Computed values

| Formula | Symmetry | Case | Theory | Work function [eV] |
|---|---|---|---|---|
| CaNiSn3 | Cmmm | (110) surface, no spin | r²SCAN | 4.26 |
| hexagonal Y₆FeSb₂ (101̄0) surface | P6̄2m | - | r²SCAN+rVV10 | 3.13 |
| trigonal Ca₃Al₄Si₆ (101̄3) surface | P3̄m1 | - | r²SCAN | 3.71 |
| orthorhombic La₃BiTe₂ (100) surface | Cmmm | - | r²SCAN | 2.88 |
| monoclinic Pd₄Cu₃ (201) surface | C2/m | - | r²SCAN | 4.95 |
| tetragonal V₆AlGe (103) surface | P4/mmm | - | r²SCAN | 3.90 |
| CeAg2Si2 | I4/mmm | (103) surface | r²SCAN | 3.86 |
| tetragonal Mg₄Ag₃ (105) surface | I4/mmm | - | r²SCAN | 3.95 |